Formula, Space group, Theory, Result
ReNaO4, I41/a, r²SCAN+rVV10, shear modulus 19 GPa; Young's modulus 50 GPa
AuMg2Gd, Cmcm, DFT-r2SCAN, bulk modulus 62 GPa
Li7AsN4, P-43m, DFT-r2SCAN, computed band gap 3.18 eV
In8Sc7YSe16, C2/m, HSEsol, magnetic moment 0.00 μB per atom